DFT results

We ran DFT-HSE06 on neutral interstitial nitrogen (N$_{i}$) in Ba$_2$ZrFeO$_6$ (I4/mmm) (30-atom simulation cell, with respect to the elemental phases) (remark: doubtful: it includes the strain energy of another functional's geometry) and found that its defect formation enthalpy ΔH$_f$ is 2.05 eV.
When the neutral barium vacancy (V$_{Ba}$) in BaAg$_3$Te$_3$ (R$\bar{3}$) (28-atom simulation cell, with respect to the elemental phases) is calculated with r²SCAN+SOC (remark: doubtful: it includes the strain energy of another functional's geometry), the defect formation enthalpy ΔH$_f$ is 5.06 eV.
We ran DFT-r2SCAN on the neutral strontium vacancy (V$_{Sr}$) (next to 7 Cu and 6 Sr) in Sr$_4$Cu$_3$Ga (Pmm2) (32-atom simulation cell, with respect to the elemental phases) and found that its defect formation enthalpy ΔH$_f$ is 1.57 eV.
We ran optB88-vdW on a neutral Cu vacancy (next to 3 Al and 8 Cu) in Ru2Cu7Al3 (P3m1) (36-atom cell, from the pure elements) (remark: doubtful: it includes the strain energy of another functional's geometry) and found that its defect formation enthalpy ΔH$_f$ is 0.05 eV.
We ran r²SCAN+D3(BJ) on neutral interstitial sulfur (S$_{i}$) in In$_8$Te$_4$Se$_3$S (P3m1) (48-atom simulation cell, with respect to the elemental phases) (remark: doubtful: it includes the strain energy of another functional's geometry) and found that its defect formation enthalpy ΔH$_f$ is -0.31 eV.
We ran DFT-r2SCAN on a neutral Al-on-As antisite (site 2 of 4) in Al7P3As4 (R3m) (56-atom cell, from the pure elements) (remark: doubtful) and found that its defect formation enthalpy ΔH$_f$ is 3.89 eV.
We ran MS1 on neutral interstitial lithium (Li$_{i}$) in NbW$_3$Se$_6$Te$_2$ (Pm) (24-atom simulation cell, with respect to the elemental phases) (remark: doubtful: it includes the strain energy of another functional's geometry) and found that its defect formation enthalpy ΔH$_f$ is -1.14 eV.
We ran DFT-HSE06 on a neutral silicon-on-silver antisite defect (Si$_{Ag}$) in BaMg$_2$AgSi (I4mm) (25-atom simulation cell, with respect to the elemental phases) (remark: doubtful: it includes the strain energy of another functional's geometry) and found that its defect formation enthalpy ΔH$_f$ is -0.43 eV.
When a neutral gold-on-iridium antisite defect (Au$_{Ir}$) in Ti$_2$Ir$_2$Au (P4/mbm) (30-atom simulation cell, with respect to the elemental phases) is calculated with DFT-r2SCAN, the defect formation enthalpy ΔH$_f$ is 0.81 eV.
We ran DFT-r2SCAN on neutral interstitial germanium (Ge$_{i}$) in Ba$_2$Ag$_4$Sn$_3$Ge (P$\bar{4}$m2) (30-atom simulation cell, with respect to the elemental phases) (remark: doubtful: it includes the strain energy of another functional's geometry) and found that its defect formation enthalpy ΔH$_f$ is 1.75 eV.
We ran DFT-PBEsol on a neutral Nb-on-Ba antisite (site 1 of 2) in Ba3NbTi2O9 (P-3m1) (30-atom cell, from the pure elements) and found that its defect formation enthalpy ΔH$_f$ is 5.31 eV.
When a neutral tantalum-on-niobium antisite defect (Ta$_{Nb}$) in Ta$_2$NbW$_3$ (Cmmm) (36-atom simulation cell, with respect to the elemental phases) is calculated with PET-OMat-S (machine-learned potential), the defect formation enthalpy ΔH$_f$ is -0.15 eV.